DFT results

compound & space group & case & method & result \\
\hline
AlPO4 & Cc, #9 & - & the Bethe-Salpeter equation (on r2SCAN's bands) & binding energy of the lowest singlet exciton by the Bethe-Salpeter equation 1.278 eV; height of the lowest singlet exciton above the lowest triplet 173.8 meV \\
K3SbS4 & I-43m, #217 & gap: HSE06 & the Bethe-Salpeter equation (on r2SCAN's bands) & binding energy of the lowest singlet exciton by the Bethe-Salpeter equation 1.151 eV; height of the first bright exciton above the lowest singlet 473 meV; total oscillator strength of the first bright exciton 1.89 per nm³; best-polarised oscillator strength of the first bright exciton 1.9 per nm³; height of the lowest singlet exciton above the lowest triplet 341.4 meV \\
double perovskite TaInBa2O6 & - & - & the Bethe-Salpeter equation (on r2SCAN's bands) & binding energy of the lowest singlet exciton by the Bethe-Salpeter equation 1.119 eV; height of the first bright exciton above the lowest singlet 469 meV; total oscillator strength of the first bright exciton 4.29 per nm³; best-polarised oscillator strength of the first bright exciton 4.3 per nm³; height of the lowest singlet exciton above the lowest triplet 250.7 meV \\
K2CSe3 & C2/c, #15 & gap: HSE06 & the Bethe-Salpeter equation (on r2SCAN's bands) & binding energy of the lowest singlet exciton by the Bethe-Salpeter equation 1.408 eV; height of the first bright exciton above the lowest singlet 757 meV; total oscillator strength of the first bright exciton 0.52 per nm³; best-polarised oscillator strength of the first bright exciton 1.6 per nm³; height of the lowest singlet exciton above the lowest triplet 216.9 meV \\
BeH2B2O5 & P1, #1 & - & the Bethe-Salpeter equation (on r2SCAN's bands) & binding energy of the lowest singlet exciton by the Bethe-Salpeter equation 0.904 eV; height of the first bright exciton above the lowest singlet 0.000 meV; separation of the lowest singlet from the first that isn't dark 0.000 meV; total oscillator strength of the first bright exciton 2.16 per nm³; best-polarised oscillator strength of the first bright exciton 6.5 per nm³; height of the lowest singlet exciton above the lowest triplet 138.2 meV \\
vacancy-ordered double perovskite PdK2Cl6 & Fm-3m, #225 & - & the Bethe-Salpeter equation (on r2SCAN's bands) & binding energy of the lowest singlet exciton by the Bethe-Salpeter equation 1.242 eV; height of the first bright exciton above the lowest singlet 822 meV; separation of the lowest singlet from the first that isn't dark 822 meV; total oscillator strength of the first bright exciton 0.10 per nm³; best-polarised oscillator strength of the first bright exciton 0.1 per nm³; height of the lowest singlet exciton above the lowest triplet 323.7 meV \\
cesium magnesium mercury fluoride (Cs2MgHgF6) & Fm-3m, #225 & - & the Bethe-Salpeter equation (on r2SCAN's bands) & binding energy of the lowest singlet exciton by the Bethe-Salpeter equation 1.875 eV; separation of the lowest singlet from the first that isn't dark 734 meV; height of the lowest singlet exciton above the lowest triplet 943.9 meV \\
cesium lead chloride (Cs2PbCl6) & Fm-3m, #225 & gap: G0W0 & the Bethe-Salpeter equation (on r2SCAN's bands) & binding energy of the lowest singlet exciton by the Bethe-Salpeter equation 1.014 eV; height of the first bright exciton above the lowest singlet 416 meV; separation of the lowest singlet from the first that isn't dark 416 meV; total oscillator strength of the first bright exciton 0.62 per nm³; best-polarised oscillator strength of the first bright exciton 0.6 per nm³; height of the lowest singlet exciton above the lowest triplet 203.1 meV \\
YO2H2F & P-1, #2 & gap: HSE06 & the Bethe-Salpeter equation (on r2SCAN's bands) & binding energy of the lowest singlet exciton by the Bethe-Salpeter equation 1.365 eV; height of the first bright exciton above the lowest singlet 159 meV; total oscillator strength of the first bright exciton 1.50 per nm³; best-polarised oscillator strength of the first bright exciton 4.5 per nm³; height of the lowest singlet exciton above the lowest triplet 63.5 meV \\
thallium lutetium fluoride (TlLuF4) & P3121, #152 & - & the Bethe-Salpeter equation (on r2SCAN's bands) & binding energy of the lowest singlet exciton by the Bethe-Salpeter equation 1.281 eV; height of the first bright exciton above the lowest singlet 0.000 meV; separation of the lowest singlet from the first that isn't dark 0.000 meV; total oscillator strength of the first bright exciton 2.39 per nm³; best-polarised oscillator strength of the first bright exciton 3.6 per nm³; height of the lowest singlet exciton above the lowest triplet 700.7 meV \\
barium lutetium oxide (Ba2Lu2O5) & Pbam, #55 & - & the Bethe-Salpeter equation (on r2SCAN's bands) & binding energy of the lowest singlet exciton by the Bethe-Salpeter equation 0.609 eV; height of the first bright exciton above the lowest singlet 250 meV; separation of the lowest singlet from the first that isn't dark 27 meV; total oscillator strength of the first bright exciton 0.20 per nm³; best-polarised oscillator strength of the first bright exciton 0.6 per nm³; height of the lowest singlet exciton above the lowest triplet 24.3 meV \\
KSiBO4 & P63, #173 & - & the Bethe-Salpeter equation (on r2SCAN's bands) & binding energy of the lowest singlet exciton by the Bethe-Salpeter equation 0.964 eV; separation of the lowest singlet from the first that isn't dark 0.000 meV; height of the lowest singlet exciton above the lowest triplet 108.2 meV \\
BaPb2F6 & Immm & - & the Bethe-Salpeter equation (on r2SCAN's bands) & binding energy of the lowest singlet exciton by the Bethe-Salpeter equation 1.239 eV; height of the first bright exciton above the lowest singlet 102 meV; total oscillator strength of the first bright exciton 4.75 per nm³; best-polarised oscillator strength of the first bright exciton 14.3 per nm³; height of the lowest singlet exciton above the lowest triplet 523.7 meV \\
NaClO4·H2O & Pna21 & - & the Bethe-Salpeter equation (on r2SCAN's bands) & binding energy of the lowest singlet exciton by the Bethe-Salpeter equation 2.391 eV; separation of the lowest singlet from the first that isn't dark 178 meV; height of the lowest singlet exciton above the lowest triplet 580.3 meV \\
Pt2SeBr2 & I-4m2 & gap: HSE06 & the Bethe-Salpeter equation (on r2SCAN's bands) & binding energy of the lowest singlet exciton by the Bethe-Salpeter equation 0.337 eV; height of the first bright exciton above the lowest singlet 0.000 meV; total oscillator strength of the first bright exciton 0.29 per nm³; best-polarised oscillator strength of the first bright exciton 0.4 per nm³; height of the lowest singlet exciton above the lowest triplet 90.1 meV \\
cesium tantalum sulfide (Cs3TaS4) & Pnma, #62 & - & the Bethe-Salpeter equation (on r2SCAN's bands) & binding energy of the lowest singlet exciton by the Bethe-Salpeter equation 1.546 eV; height of the first bright exciton above the lowest singlet 247 meV; separation of the lowest singlet from the first that isn't dark 247 meV; total oscillator strength of the first bright exciton 0.27 per nm³; best-polarised oscillator strength of the first bright exciton 0.8 per nm³; height of the lowest singlet exciton above the lowest triplet 280.4 meV \\
Ti2AlRb2BO8 & P3, #143 & gap: HSE06 & the Bethe-Salpeter equation (on r2SCAN's bands) & binding energy of the lowest singlet exciton by the Bethe-Salpeter equation 2.089 eV; height of the first bright exciton above the lowest singlet 235 meV; total oscillator strength of the first bright exciton 0.73 per nm³; best-polarised oscillator strength of the first bright exciton 1.1 per nm³; height of the lowest singlet exciton above the lowest triplet 284.5 meV \\
Li2SiF6 & P312 & - & the Bethe-Salpeter equation (on r2SCAN's bands) & binding energy of the lowest singlet exciton by the Bethe-Salpeter equation 2.177 eV; height of the first bright exciton above the lowest singlet 0.000 meV; total oscillator strength of the first bright exciton 0.16 per nm³; best-polarised oscillator strength of the first bright exciton 0.2 per nm³; height of the lowest singlet exciton above the lowest triplet 364.0 meV \\
rubidium thallium calcium fluoride (RbTlCa2F6) & Fm-3m, #225 & - & the Bethe-Salpeter equation (on r2SCAN's bands) & binding energy of the lowest singlet exciton by the Bethe-Salpeter equation 1.617 eV; height of the first bright exciton above the lowest singlet 0.000 meV; separation of the lowest singlet from the first that isn't dark 0.000 meV; total oscillator strength of the first bright exciton 13.32 per nm³; best-polarised oscillator strength of the first bright exciton 13.3 per nm³; height of the lowest singlet exciton above the lowest triplet 1066.7 meV \\
Si3O4F4 & I-42d & - & the Bethe-Salpeter equation (on r2SCAN's bands) & binding energy of the lowest singlet exciton by the Bethe-Salpeter equation 3.358 eV; height of the first bright exciton above the lowest singlet 1599 meV; separation of the lowest singlet from the first that isn't dark 433 meV; total oscillator strength of the first bright exciton 0.22 per nm³; best-polarised oscillator strength of the first bright exciton 0.3 per nm³; height of the lowest singlet exciton above the lowest triplet 293.7 meV \\
calcium oxide (CaO2) & Pna21, #33 & - & the Bethe-Salpeter equation (on r2SCAN's bands) & binding energy of the lowest singlet exciton by the Bethe-Salpeter equation 2.419 eV; height of the first bright exciton above the lowest singlet 1535 meV; separation of the lowest singlet from the first that isn't dark 17 meV; total oscillator strength of the first bright exciton 0.27 per nm³; best-polarised oscillator strength of the first bright exciton 0.8 per nm³; height of the lowest singlet exciton above the lowest triplet 1062.5 meV \\
MgSiF6 & R-3 & - & the Bethe-Salpeter equation (on r2SCAN's bands) & binding energy of the lowest singlet exciton by the Bethe-Salpeter equation 1.986 eV; height of the first bright exciton above the lowest singlet 683 meV; total oscillator strength of the first bright exciton 0.32 per nm³; best-polarised oscillator strength of the first bright exciton 0.5 per nm³ \\
LiYBe2F8 & I-4m2 & - & the Bethe-Salpeter equation (on r2SCAN's bands) & binding energy of the lowest singlet exciton by the Bethe-Salpeter equation 2.712 eV; height of the first bright exciton above the lowest singlet 154 meV; total oscillator strength of the first bright exciton 0.28 per nm³; best-polarised oscillator strength of the first bright exciton 0.4 per nm³; height of the lowest singlet exciton above the lowest triplet 182.0 meV \\
Li3NbO4 & P-43m & gap: G0W0 & the Bethe-Salpeter equation (on r2SCAN's bands) & binding energy of the lowest singlet exciton by the Bethe-Salpeter equation 2.481 eV; height of the first bright exciton above the lowest singlet 158 meV; total oscillator strength of the first bright exciton 0.30 per nm³; best-polarised oscillator strength of the first bright exciton 0.3 per nm³; height of the lowest singlet exciton above the lowest triplet 413.9 meV \\
magnesium sulfide (MgS) & P63mc, #186 & - & the Bethe-Salpeter equation (on r2SCAN's bands) & binding energy of the lowest singlet exciton by the Bethe-Salpeter equation 0.287 eV; height of the first bright exciton above the lowest singlet 0.000 meV; separation of the lowest singlet from the first that isn't dark 0.000 meV; total oscillator strength of the first bright exciton 1.29 per nm³; best-polarised oscillator strength of the first bright exciton 3.9 per nm³; height of the lowest singlet exciton above the lowest triplet 28.8 meV \\
rubidium gold fluoride (RbAuF4) & I4/mcm, #140 & - & the Bethe-Salpeter equation (on r2SCAN's bands) & binding energy of the lowest singlet exciton by the Bethe-Salpeter equation 4.676 eV; height of the lowest singlet exciton above the lowest triplet 478.9 meV \\
Cs4RbBr5 & R-3m & gap: HSE06 & the Bethe-Salpeter equation (on r2SCAN's bands) & binding energy of the lowest singlet exciton by the Bethe-Salpeter equation 0.623 eV; height of the first bright exciton above the lowest singlet 0.000 meV; total oscillator strength of the first bright exciton 3.15 per nm³; best-polarised oscillator strength of the first bright exciton 9.5 per nm³; height of the lowest singlet exciton above the lowest triplet 151.7 meV \\
LiBF4 & Cmcm & - & the Bethe-Salpeter equation (on r2SCAN's bands) & binding energy of the lowest singlet exciton by the Bethe-Salpeter equation 2.269 eV; height of the lowest singlet exciton above the lowest triplet 268.2 meV \\
LuBa2O3Br & P4/nmm, #129 & gap: HSE06 & the Bethe-Salpeter equation (on r2SCAN's bands) & binding energy of the lowest singlet exciton by the Bethe-Salpeter equation 0.410 eV; height of the lowest singlet exciton above the lowest triplet 4.0 meV \\
Li2CO3 & C2221 & - & the Bethe-Salpeter equation (on r2SCAN's bands) & binding energy of the lowest singlet exciton by the Bethe-Salpeter equation 3.818 eV; height of the first bright exciton above the lowest singlet 1673 meV; total oscillator strength of the first bright exciton 0.12 per nm³; best-polarised oscillator strength of the first bright exciton 0.4 per nm³; height of the lowest singlet exciton above the lowest triplet 287.9 meV \\
Rb3YCl6 & P21/c & - & the Bethe-Salpeter equation (on r2SCAN's bands) & binding energy of the lowest singlet exciton by the Bethe-Salpeter equation 2.286 eV; height of the first bright exciton above the lowest singlet 358 meV; separation of the lowest singlet from the first that isn't dark 227 meV; height of the lowest singlet exciton above the lowest triplet 171.4 meV \\
Ca2YNbO6 & R3 & - & the Bethe-Salpeter equation (on r2SCAN's bands) & binding energy of the lowest singlet exciton by the Bethe-Salpeter equation 1.551 eV; height of the first bright exciton above the lowest singlet 287 meV; separation of the lowest singlet from the first that isn't dark 96 meV; total oscillator strength of the first bright exciton 0.16 per nm³; best-polarised oscillator strength of the first bright exciton 0.5 per nm³; height of the lowest singlet exciton above the lowest triplet 212.9 meV \\